Calculations on Ga2CuCoSr (P4/mmm) with DFT (PBEsol) yield a ΔHf of -0.18 eV atom⁻¹.

With DFT (PBEsol), we obtain for MnGa2S2Se2 (P1) a vt (polycrystal) of 2.213 km/s and a Debye temperature ΘD from the average sound velocity of 259.6 K.

Calculations on HRhS2 (Pmn21) (+1.6% biaxial strain in the (010) plane) with r2SCAN+rVV10 yield a strain-induced change in total energy of 4.409 meV/atom and an average in-plane stress (tensile positive) of 2.832 GPa.

Calculations on SnGe8Si3 (P3m1) with DFT (r2SCAN) (remark: doubtful: it includes the strain energy of another functional's geometry) yield a ΔHf of 0.07 eV atom⁻¹.

With SevenNet-0+D3(BJ) (machine-learned potential), we obtain for ZrAs2O6F2 (P-3m1) (+2.4% uniaxial strain along [0001]) a strain-induced change in total energy of 0.461 meV/atom and a tension-positive uniaxial stress of 0.371 GPa.

With PET-OMat-S (machine-learned potential), we obtain for HgFeLa2O6 (R3) (R3-ordered, unlike-pair fraction 43%) an atomic volume of 14.3 A^3/atom.

Calculations on Ni6PdMn2 (C2/m) with MS1 yield a magnetic moment of 1.35 μB/atom.

Calculations on CuPdCa2P2 (P-6m2) with DFT (r2SCAN) yield a ΔHf of -1.06 eV atom⁻¹.